Calculated properties

(CH$_3$)$_3$CNH$_2$* → CH$_3$C(CH$_2$)(CH$_3$)NH$_2$* + H* on Rh(111) precovered with 9.9 F/nm², 1.01 nm² cell / optB88-vdW//rev-vdW-DF2 (remark: the same calculation in rev-vdW-DF2 missed its lab check on clean surfaces' barriers; any barrier to entering the layer is left out) / energy of the transition state relative to the gas-phase reactant -1.82 eV